DFT (PBEsol) gives the (11-20) surface of TaCu2 (P6/mmm) (6.3 Å film) a specific surface energy of 2.52 J m-2.
r2SCAN meta-GGA predicts that the (100) surface of Ti2VC3 (I4/mmm) (9.0 Å film) has a N(E) within ~0.2 eV of EF of 0.402 states/eV per atom.
r2SCAN meta-GGA gives IrNi5 (C2/m) (remark: doubtful) a min. optical phonon freq. at Γ (imag. as negative) of 144.4 1/cm.
HISS predicts that selenium-site arsenic (AsSe) (site 6 of 6) in TiSnTaSe6 (P3m1) (on 1 of 24 sublattice sites) has a N(E) within ~0.4 eV of EF of 0.209 states/eV per atom.